DFT results

compound, symmetry, case, theory, remark, result
Si(100)-(2×1):H (one H per dimer atom), -, "reaction Si-H* + AlH3(NMe3) → Si-AlH2(NMe3)* + H2 (ligand exchange on a hydrogen-ended surface), A_cell = 1.18 nm²", RPBE//r2SCAN+rVV10, not checked against measurements, "adsorption energy before reaction (negative if bound) 0.27 eV; reaction energy (from the separated reactants to the separated products) -0.01 eV; reaction energy (from the separated reactants to the adsorbed products, before desorption) 0.21 eV"
4H-SiC, P63mc, "Cl on C's site next to interstitial N, 4H polytype, charge -1, spin 1/2, on the hexagonal site of C, about Cs symmetry, nucleus: Si with 3 C at 1.90 Å, 1 Cl at 1.94 Å and 3 Si at 2.51 Å, with the most spin", PBEsol on HSE06 geometries, -, net spin on the atom (in its Voronoi cell) 0.225 electrons
a-In–Ga–Zn–O with cation ratio In:Ga:Zn = 2:3:1, -, "In atom (bonded to 5 O; to 4 O without the defect; 3.90 Å from the defect) at an O vacancy (charge 0; the missing O was bonded to 2 Ga and 1 Zn; nearest metals Ga at 0.9 Å, Ga at 2.0 Å, Zn at 2.2 Å, Zn at 2.9 Å and Ga at 3.2 Å)", r2SCAN, not checked against measurements; a learned potential made the glass; includes a lasting rearrangement of the glass; with the core hole its sign may differ, initial-state In 1s binding-energy shift (relative to its element's mean in the defect-free film) -0.04 eV; initial-state In 1s binding-energy shift (relative to the same atom without the defect) -0.40 eV
bare W(110), -, "Cl atom (bonded to Al, and to W of the surface; one of 2 alike) of intact adsorbed AlCl3, coverage 0.88 per nm²", r2SCAN ΔSCF on r2SCAN+rVV10 geometries, "its lab check passed, but had no case like this; at best metastable, as a reacted form is lower", "core-level Cl 2p3/2 binding energy (from the Fermi level, calibrated to one measured line) 198.98 eV"
"initially bare anatase TiO2(001), after adsorbing 7.0 HF per nm²", -, 1.28 nm² cell, rev-vdW-DF2//r2SCAN+rVV10, "a rebuilt layer, which a real surface needn't reach; the starting surface has a lower form", shift of the vacuum level from the unmodified surface (against the potential deep in the slab) 0.27 eV
bare monoclinic HfO2(001), -, "etch step *HfBr2 + HBr(g) → *HfBr2-Br + H (on 1 O), where Br is shared with Hf (HBr splitting its H-Br bond; once the site has reacted with 2 HBr), 1.06 nm² cell", RPBE//r2SCAN+rVV10, "not checked against measurements; other bonds change too; the product isn't quite the equation's; the surface is metastable, as it has a lower form", reverse barrier 0.93 eV
α-cristobalite SiO2(101) with 4.9 single silanols per nm², -, "band of the O-H stretch of weakly hydrogen-bonded OH bonded to B (one mode per cell) at the reacting site before the step B-O-H* + HfCl4 → B-O-HfCl3* + HCl (earlier: BCl3 binds at O-H and loses Cl as HCl, then H2O replaces the grafted group's Cl with OH, releasing HCl (twice)), 1.6 nm² cell", PBEsol, such values missed their lab check in r2SCAN+rVV10, harmonic wavenumber 3593 cm-1
"c-ZnS:Al (F-43m) with Al_Zn on 6.25% of Zn sites, 1.6×10²¹ cm⁻³", -, "periodically doped with neutral impurities, r2SCAN cell parameters from before doping, excluding SOC", TASK on r2SCAN geometries, not checked against measurements, "band velocity relative to the undoped band's (corrected for the array's band folding, at the Fermi surface) 0.99; spectral weight kept by the unfolded band (at the Fermi surface) 93 %; share of the band on Al (at the Fermi surface) 3.2 %; share of the band on the replaced atom before doping (at the Fermi surface) 3.0 %"
baddeleyite (zirconium(IV) oxide), -, "Al atom occupying a Zr lattice site neighboring a C atom occupying an O lattice site, charge +2, spin 1/2, on the O site with 3 Zr at a mean 2.09 Å, about C1 symmetry, nucleus: O with 1 C at 1.38 Å and 2 Zr at 2.13 to 2.19 Å, 1.38 Å from the atom with the most spin", DD-PBE0 on HSE06 geometries, -, isotropic ¹⁷O hyperfine coupling a -5.38 MHz; axial ¹⁷O hyperfine coupling b (A∥ = a + 2b) -10.8 MHz; quadrupole coupling eQVzz/h of ¹⁷O -6.74 MHz; net spin on the atom (in its Voronoi cell) 0.069 electrons
Ni on W's site beside an adatom of H in free-standing monolayer 2H-WS2, -, -, HSE06, "such sites, shapes and spins missed their lab check", "distance from the H atom to its nearest neighbour, S (charge -2) 1.35 Å; height of the H atom above the sheet's outer atomic plane (charge -2) 1.08 Å; Bader charge of the H atom (charge -2) -0.03 e"
zircon-type hafnium(IV) silicate, -, "F atom occupying an O lattice site neighboring a vacant O site, charge -2, spin 1/2, about Cs symmetry, nucleus: F with 2 Hf at 2.06 to 2.23 Å, part of the defect, 4.36 Å from the atom with the most spin", PBEsol on HSE06 geometries, -, net spin on the atom (in its Voronoi cell) 0.002 electrons
AlH(CH3)Cl* dissociation to AlHCl* + CH3* on NiAl(100)-Al, -, -, harmonic transition-state theory on rev-vdW-DF2, this method missed its lab check on barriers, "log10 of the forward rate constant in s⁻¹ (200 °C) 7.6; log10 of the forward rate constant in s⁻¹ (300 °C) 8.4; log10 of the forward rate constant in s⁻¹ (400 °C) 9.0; log10 of the backward rate constant in s⁻¹ (300 °C, per site at unit coverages) 6.3; log10 of the reaction probability per collision from the gas (300 °C) 0.0"
Ge(100)-(2×1):F with one F per dimer atom, -, "etch step (*Ge)2(*GeF)GeF + HCl(g) → (*Ge)2GeClF + *GeHF (HCl breaking the Ge-Ge dimer bond), A_cell = 1.28 nm²", r2SCAN+rVV10, not checked against measurements, adsorption energy before reaction (negative if bound) -0.36 eV; reaction energy (from the separated reactants to the product) -1.10 eV
amorphous In-Ga oxide (In:Ga = 1:2), -, "Ga atom (bonded to 4 O; 2.77 Å from the defect) at interstitial H (charge -1; as H on metal; nearest metals Ga at 1.5 Å, Ga at 2.8 Å, Ga at 3.0 Å, Ga at 3.3 Å and In at 3.4 Å)", r2SCAN, such values missed their lab check; a learned potential made the glass; usually not the lowest form at this charge, quadrupole coupling C_Q of ⁷¹Ga 20.2 MHz; field-gradient asymmetry η 0.61
TiO2 in the rutile structure with La on 1 of the Ti sites and Li on 1 of the interstitial sites in 16 formula units, -, "most favorable arrangement found, P1 symmetry, no external stress", r2SCAN+rVV10, not checked against measurements; the rutile cell is partly reconstructed; the rutile cell can't hold a distortion that may lower it, effective coordination number of La 6.1; largest displacement of La from its ideal site 0.43 Å; largest displacement of O from its ideal site 0.55 Å; mean bond length of Li 1.928 Å; shortest bond of Li 1.847 Å; effective coordination number of Li 4.9
"amorphous Si2N2O with 1.7 NH2, 3.4 OH and 3.4 NH per nm²", -, "etch step (*N)(*O)2Si(NH2) + HF(g) + NH3(g) → (*O)2SiF(NH2) + *NH + NH3(g) (HF breaking the Si-N back bond, with NH3 as the proton's relay), at the Si that starts bonded to O at 1.63, O at 1.64, N at 1.71 and N at 1.72 Å, whose 1.72 Å bond breaks, 1.18 nm² cell", r2SCAN+rVV10, "a proton is already shared or passed in the adsorbed state; one patch of a glass that a learned potential made; one site of one small amorphous model; other bonds change too; the surface is metastable, as it has a lower form", zero-point correction to the activation barrier (from the adsorbed state) -0.10 eV; zero-point correction to the co-adsorption energy of both molecules before reaction 0.24 eV